DFT results

When gaseous Fe(OAc)3 (name: tris(acetato)iron) is calculated with B2GP-PLYP-D3(BJ)//ωB97X-D3(BJ) (remark: not checked against measurements; spin-contaminated), the VIE is 10.56 eV and the adiabatic ionisation energy is 9.21 eV.